Calculated properties

Calculations on a molecule of O2 occupying an interstice of an amorphous InGaZnO4 network quenched at 3 kelvin per picosecond (adjacent to a void, where the 0 charge state is a spin-triplet O2 molecule with one O coordinated to Zn at 2.43 Å and the other to no cation) with HSE06 (remark: a learned potential made the glass; not checked against measurements, and a related check on crystals missed; one site in one model; includes a lasting rearrangement of the glass) yield a trap depth E_c − E_t (0/2-) of 0.66 eV and a trap depth E_c − E_t (0/-) of 0.74 eV.